{"compound": "Y2GeCl2", "space_group": "No. 164", "method": "r²SCAN+rVV10", "energy above the hull (EAH) [meV/atom]": 0.0, "cohesive energy Ec [eV per atom]": 5.04, "crystal density [g/cm³]": 4.07}